{"formula": "(2×1)-reconstructed Si(100) carrying one Cl on every dimer atom", "case": "etch step (*Si)2SiCl2 → the surface without it + SiCl2(g) (SiCl2 leaving; once the site has reacted with 1 HCl), simulation cell with a 1.18 nm² cross-section parallel to the surface", "xc": "r²SCAN+rVV10", "remark": "this method missed its lab check on barriers; includes the strain of a crowded layer", "activation energy [eV]": 2.36, "transition-state energy relative to the adsorbed products [eV]": 0.08, "Ea,overall (largest rise from any state to a later one, incl. desorption) [eV]": 2.86}